First-principles data

LDA gives titanium-doped ZrO2 in the polar Pca2_1 phase, Ti on 9.38% of cation sites (zero pressure, one Zr29Ti3O64 SQS) (remark: not checked against measurements) a B_VRH of 190 GPa and a Hill shear modulus, GH of 104 GPa.
LDA gives Gd,Si-codoped polar orthorhombic (Pca2_1) HfO2 with Gd on 12.5% and Si on 6.25% of the cation sites and compensating vacancies on 3.12% of the O sites (zero pressure, one Hf26Gd4Si2O62 SQS) (remark: not checked against measurements; the polar phase is strongly distorted) a B_VRH of 171 GPa and a Hill shear modulus, GH of 85 GPa.
r2SCAN+rVV10 predicts that monoclinic (P21/c) ZrO2 with Ge on 6.25% of the cation sites (stress-free, one quasi-random Zr30Ge2O64 cell) (remark: not checked against measurements) has a B_VRH of 210 GPa and a Hill shear modulus, GH of 86 GPa.
HSE06 gives the polar Pca2₁ phase of HfO2 with 18.8 cat.% Cr and compensating vacancies on 4.69% of O sites (zero pressure, one Hf26Cr6O61 SQS) (remark: not checked against measurements; uncertain, as one strain is very soft) a B_VRH of 141 GPa and a Hill shear modulus, GH of 72 GPa.
HSE06 gives the polar Pca2₁ phase of ZrO2 with 18.8 cat.% Bi and compensating vacancies on 4.69% of O sites (zero pressure, one Zr26Bi6O61 SQS) (remark: not checked against measurements; a more distorted form of the stress-free polar phase is lower; uncertain, as one strain is very soft) a B_VRH of 142 GPa and a Hill shear modulus, GH of 59 GPa.
r2SCAN+rVV10 predicts that tetragonal (P42/nmc) HfO2 doped with La on 6.25% of the cation sites, with compensating vacancies on 1.56% and uncompensated vacancies on 3.12% of the O sites (zero pressure, one Hf30La2O61 SQS) (remark: not checked against measurements; the tetragonal cell is distorted, and is tetragonal only on average) has a B_VRH of 204 GPa and a Hill shear modulus, GH of 81 GPa.
LDA gives polar orthorhombic (Pca21) HfO2 with Yb on 6.25% of the cation sites and compensating vacancies on 1.56% of the O sites (stress-free, one quasi-random Hf30Yb2O63 cell) (remark: not checked against measurements) a B_VRH of 232 GPa and a Hill shear modulus, GH of 111 GPa.
r²SCAN gives polar orthorhombic (Pca21) Hf0.5Zr0.5O2 with Gd on 12.5% of the cation sites, Ce on 6.25% of the cation sites and compensating vacancies on 3.12% of the O sites (stress-free, one quasi-random Hf13Zr13Gd4Ce2O62 cell) (remark: not checked against measurements; the polar phase is strongly distorted; a more distorted form of the stress-free polar phase is lower) a B_VRH of 204 GPa and a Hill shear modulus, GH of 79 GPa.
r2SCAN+rVV10 predicts that the polar Pca2₁ phase of ZrO2 with 6.25 cat.% Ga and compensating vacancies on 1.56% of O sites (zero pressure, one Zr30Ga2O63 SQS) (remark: not checked against measurements) has a B_VRH of 198 GPa and a Hill shear modulus, GH of 90 GPa.
LDA gives polar orthorhombic Hf0.5Zr0.5O2 (space group Pca2_1) with 12.5% of the cations replaced by La and 12.5% by Nb (zero pressure, one Hf12Zr12La4Nb4O64 SQS) (remark: not checked against measurements; uncertain, as one strain is very soft) a B_VRH of 185 GPa and a Hill shear modulus, GH of 93 GPa.
r2SCAN+rVV10 predicts that monoclinic P21/c HfO2 with 12.5% cation-site Gd doping and 3.12% of O sites vacant for charge compensation (zero pressure, one Hf28Gd4O62 SQS) (remark: not checked against measurements) has a B_VRH of 189 GPa and a Hill shear modulus, GH of 92 GPa.
r2SCAN+rVV10 gives Ge-doped tetragonal ZrO2 (P42/nmc) with 12.5% of the cation sites substituted (zero pressure, one Zr28Ge4O64 SQS) (remark: not checked against measurements; the tetragonal cell is distorted, and is tetragonal only on average) a B_VRH of 190 GPa and a Hill shear modulus, GH of 53 GPa.
PBEsol gives polar orthorhombic (Pca21) HfO2 with Y on 6.25% of the cation sites, Si on 3.12% of the cation sites and compensating vacancies on 1.56% of the O sites (stress-free, one quasi-random Hf29Y2SiO63 cell) (remark: not checked against measurements) a B_VRH of 201 GPa and a Hill shear modulus, GH of 95 GPa.
r2SCAN+rVV10 predicts that monoclinic (P21/c) Hf0.5Zr0.5O2 with Mn on 3.12% of the cation sites and compensating vacancies on 1.56% of the O sites (stress-free, one quasi-random Zr16Hf15MnO63 cell) (remark: not checked against measurements) has a B_VRH of 184 GPa and a Hill shear modulus, GH of 94 GPa.
LDA predicts that the polar Pca2₁ phase of ZrO2 with 3.12 cat.% Sr and compensating vacancies on 1.56% of O sites (zero pressure, one Zr31SrO63 SQS) (remark: not checked against measurements) has a B_VRH of 214 GPa and a Hill shear modulus, GH of 102 GPa.
HSE06 predicts that polar orthorhombic (Pca21) ZrO2 with Sr on 3.12% of the cation sites and W on 3.12% of the cation sites (stress-free, one quasi-random Zr30SrWO64 cell) (remark: not checked against measurements) has a B_VRH of 170 GPa and a Hill shear modulus, GH of 97 GPa.